With PBE0-D3(BJ)/SMD//B3LYP-D4 with no outer waters, we obtain for the aqueous conversion of [Co(C3H6NO2)(H2O)4]⁺ (octahedral, quartet, ligand bound by 1 amine N and 1 carboxyl O) to [Co(C3H6NO2)(H2O)3]⁺ (trigonal bipyramidal, quartet, ligand bound by 1 amine N and 1 carboxyl O) (balanced by liquid water; ligand, in any protonation state: L-alaninate) (remark: not checked against measurements) a standard Gibbs energy change at 25 °C of 13.4 kJ/mol.

With HSE06 ΔSCF on r2SCAN+rVV10 geometries, we obtain for a Cl atom (bonded to Al; one of 3 alike) of intact adsorbed AlCl3 on α-cristobalite SiO2(101) with 2.4 OSiMe3 and 2.4 OH per nm² (coverage 0.61 per nm²) (remark: not checked against measurements; one of several forms of this termination) a core-level Cl 2p3/2 binding-energy shift (relative to Cl bonded to Al in gaseous AlCl3) of -2.30 eV.

Calculations on anion dissociation (GeH3(NCO)⁻ → GeH2(NCO) + H⁻, gas phase) with ωB97M-V//ωB97X-D3(BJ) (remark: not checked against measurements) yield a dissociation energy at 0 K of 2.73 eV.

With r2SCAN on r2SCAN+rVV10 geometries, we obtain for a surface N atom (bonded to N and 2 Si; 0.9 Å below the adsorbate-free surface's top heavy atom) beside adsorbed atomic O on bare β-Si3N4 (0001) surface (adsorbate coverage of 0.67 per nm²) (remark: the surface is metastable, as it has a lower form; a bond of the surface opens) a Bader charge of N (ground state) of -1.55 e and a Bader charge of N (with the core hole, counting its charge) of -1.27 e.

Calculations on N bound to the Ti vacancy in Al3 Ti1 in I4/mmm (N adjacent to 4 Al and 1 Ti) with r²SCAN (remark: rough, from a coarse k-mesh) yield a relaxation volume of -1.4 Å³.

With ωB97M-V/C-PCM//B3LYP-D4, we obtain for CH3COOH + Si(OH)3(OSiH3) → Si(OH)3(OC(O)(CH3)) + SiH3(OH) in water (1 mol dm⁻³ in pure water, undissociated forms, no explicit solvent) (remark: checked against only a few measurements) a Gibbs energy of reaction at 25 °C of 28.7 kJ/mol.

Calculations on the dissociation of Al(N(CH3)2)3Cl* into Al(N(CH3)2)3* and Cl* on Al-terminated θ-CuAl2(001) with harmonic transition-state theory on r2SCAN+rVV10//rev-vdW-DF2 (remark: the same calculation in rev-vdW-DF2 missed its lab check on barriers) yield a log10 of the forward rate constant in s⁻¹ (200 °C) of 2.9, a log10 of the forward rate constant in s⁻¹ (300 °C) of 4.8, a log10 of the forward rate constant in s⁻¹ (400 °C) of 6.2 and a log10 of the backward rate constant in s⁻¹ (300 °C, per site at unit coverages) of 5.9.

Calculations on Os1 Si1 Zr1 in Pnma (crystal structure from r2SCAN, cell edges b, a, c in order of increasing length) with PBEsol + Boltzmann transport with a constant mean free path (remark: not checked against measurements; it has a gap, or nearly one, in some functional, so may be no metal) yield a transverse orbital magnetoresistance Δρ/ρ (averaged over three axes, with field times mean free path at 100 T nm) of 2.2 %, a transverse orbital magnetoresistance Δρ/ρ (averaged over three axes, with field times mean free path at 1000 T nm) of 100 %, a longitudinal orbital magnetoresistance Δρ/ρ (averaged over three axes, with field times mean free path at 100 T nm) of 0.46 % and a longitudinal orbital magnetoresistance Δρ/ρ (averaged over three axes, with field times mean free path at 1000 T nm) of 9.5 %.

Calculations on the reaction [C6H13S]* + MoCl5 → Cl* + [C6H13S]MoCl4 at a full inhibitor layer of hexanethiol (bound by HexSH + OH* → C6H13S* + H2O; 4.5 per nm²), less one molecule per cell, on OH-terminated amorphous Al2O3 (7.2 OH nm⁻²) (lateral cell area: 1.11 nm²) with optB88-vdW//r2SCAN+rVV10 (remark: not checked against measurements; one patch of a glass that a learned potential made; the separated products may be too high; the slab has a lower form) yield a reaction energy (from the separated reactants to the separated products) of 0.23 eV.

With LDA on r2SCAN+rVV10 geometries, we obtain for a vacuum-separated HfO2 (001) slab containing 6 cation planes and constructed from the non-centrosymmetric orthorhombic structure (space group Pca2_1) (polar axis ∥ c, 1×2 cell (52 Å²), OH⁻ adsorption on the (+) face and H⁺ adsorption on the (−) face, 2 each per cell) (remark: not checked against measurements) a surface energy (mean of both faces, relative to the crystal and free H2O at 0 K) of 1.31 J/m², an energy relative to the bulk monoclinic (P21/c) phase and free H2O at 0 K of 406.8 meV per cation and an energy of the crystal that it was cut from relative to the bulk monoclinic (P21/c) phase of 48.6 meV per cation.

Calculations on K on Ba's site in tetragonal BaTiO3 in P4mm (with the pure elements as reservoirs) with rev-vdW-DF2 with HSE06 band edges (remark: the perfect host is probably unstable at 0 K; not checked against measurements) yield a formation energy with Fermi level in mid gap of 3.42 eV and a most stable charge with Fermi level in mid gap of -1 e.

Calculations on H in an interstitial position neighboring a substitutional Pt atom (H_i–Pt_Si) in diamond cubic Si in Fd-3m (charge +1, Cs symmetry, atom: the defect's H, with 1 Pt and 1 Si as neighbours) with r²SCAN (remark: the structure may be metastable in r2SCAN; may depend on the cell's size and k-points) yield a single-atom (Einstein) wavenumber (stiffest axis, with all other atoms held) of 1765 cm-1, a single-atom (Einstein) wavenumber (middle axis, with all other atoms held) of 889 cm-1 and a single-atom (Einstein) wavenumber (softest axis, with all other atoms held) of 422 cm-1.

Calculations on a surface Co atom (bonded to 7 Si, and to Al of the adsorbate; 0.5 Å below the adsorbate-free surface's top heavy atom) beside reacted AlH3(NMe3) (split into C3H11AlN (on Co and Si) and H (on Co)) on bare CoSi2(111), ending in a Si-Co-Si trilayer (coverage 0.91 per nm²) with r2SCAN+rVV10 (remark: other products may be lower) yield a shortest bond length Co-Si of 2.23 Å, a longest bond length Co-Si of 2.39 Å and a bond length Co-Al (to the adsorbate) of 2.33 Å.

Calculations on the reaction Si-CH3 + HF → Si-F + CH4 of one molecule with one Si-CH3 bond in amorphous hydrogenated silicon carbonitride (a-SiCN:H) containing 39 at.% hydrogen (Si36N22C28H54 model) (lowest of all such bonds tested) with rev-vdW-DF2 on r2SCAN+rVV10 geometries (remark: the same calculation in r2SCAN+rVV10 missed its lab check on reaction energies; the glass is a bond-switching model) yield a reaction energy (from the free gas and the empty glass, with the by-product removed to the gas, negative if favourable) of -2.09 eV.

Calculations on a single Ru adatom on Cu(100) with Ag in a quarter of its top layer with transition-state theory on RPBE with r2SCAN+rVV10's prefactor (remark: not checked against measurements; the adatom is metastable, as it's lower once it enters or rearranges the surface; the added element's arrangement is assumed) yield a rate per path of hopping in the easiest direction (25 °C) of 89 s⁻¹, a rate per path of hopping in the easiest direction (100 °C) of 12000 s⁻¹, a rate per path of hopping in the easiest direction (250 °C) of 3.5e+06 s⁻¹ and a rate per path of hopping in the easiest direction (400 °C) of 8e+07 s⁻¹.

Calculations on the (110) surface of anatase (I41/amd) TiO2 (with water at a chemical potential of -1.5 eV from a free molecule's energy at 0 K, lowest termination found) with r2SCAN+rVV10 (remark: this method missed its lab check) yield a surface energy of 1.43 J/m².

Calculations on the intermediate in the aqueous cleavage of the Si-H bond of SiH(SiH3)2-H (a cluster model of silicon) by F⁻ (4 further explicit waters, etchant at 1 mol/L, associative path; at this point: adduct) with B3LYP-D4/C-PCM yield a Si-H distance (bond to the leaving group) of 1.574 Å, a Si-F distance (new bond) of 1.904 Å and an angle between the new bond and the bond to the leaving group of 179 degrees.

With r2SCAN+rVV10//rev-vdW-DF2, we obtain for Ta5P3 in Pnma (remark: not checked against measurements) an energy of formation (from solid Ta and black phosphorus) of -0.86 eV per atom.

With r²SCAN, we obtain for a Zn atom (bonded to 4 O; 3.38 Å from the defect) at an O vacancy holding one H (charge -1; as H on metal; the missing O was bonded to 1 In, 2 Ga and 1 Zn; nearest metals Ga at 1.9 Å, Ga at 2.2 Å, In at 2.3 Å, Ga at 2.9 Å and Zn at 3.0 Å) in low-density a-InGaZnO4 model with ρ = 4.75 g·cm⁻³ (remark: not checked against measurements; a learned potential made the glass; metals trap two of the electrons, and in HSE06 such forms are almost never as stable as charge +1; without the cell's charged background, about 0.2 eV higher per unit of positive charge; with the core hole its sign may differ) an initial-state Zn 1s binding-energy shift (relative to its element's mean in the defect-free film) of -0.27 eV and an initial-state Zn 1s binding-energy shift (relative to the same atom without the defect) of -0.09 eV.

Calculations on electron-attachment-induced OH loss from gas-phase As(OH)3 giving As(OH)2⁻ with PBE0-D3(BJ)//ωB97X-D3(BJ) (remark: not checked against measurements) yield a thermochemical threshold energy at 0 K of 3.08 eV.

With PBE0-D3(BJ)//ωB97X-D3(BJ), we obtain for the gas-phase abstraction Ir(EtCp)(chd) + H → Ir(cyclo[C(CHCH3)CHCHCHCH])(chd) + H2 (chd: 1,3-cyclohexadiene) (remark: the same calculation in ωB97M-V missed its lab check on transition metals' reaction enthalpies) a reaction enthalpy at 298 K of -56.3 kJ/mol.

Calculations on a freestanding [100]-oriented nanowire, 0.62 nm in diameter, of Ir1 Si1 in Pnma (12 atoms per unit cell, composition Ir6Si6) with r²SCAN (remark: magnetic here, unlike the bulk, perhaps spuriously) yield a mean change in bond length on relaxing from the ideal cut of -1.9 % and a largest distance between nuclei across the wire of 4.9 Å.

With PBEsol (partly with r2SCAN force constants) + Boltzmann transport (3- and 4-phonon scattering), we obtain for zincblende ZnSe in F-43m (remark: only informally compared with measurements) a lattice thermal conductivity at 300 K (isotopically pure) of 19.1 W/(m K).

With r²SCAN, we obtain for Cl on O's site in amorphous In-Ga-Zn oxide (In:Ga:Zn = 2:1:1) (at an O site originally bonded to In at 2.10 Å, In at 2.17 Å, In at 2.19 Å, In at 2.38 Å) (remark: a learned potential made the glass; not checked against measurements; one site in one model) a reaction energy of filling the O vacancy (negative if favourable) (from ½Cl2, charge 0 when empty and +1 when filled, Fermi level at the conduction band minimum) of -2.33 eV and a reaction energy of filling the O vacancy (negative if favourable) (from ½Cl2, charge +2 when empty and +1 when filled, Fermi level at the conduction band minimum) of -2.40 eV.